With PET-MAD-S 1.6 (machine-learned potential), we obtain for Pb2SnSe3 (space group P-3m1) a volume per atom of 28.9 Å3/atom. With DFT (r2SCAN), we obtain for SnSi3 (space group P3m1) a volume per atom of 23.5 Å3/atom.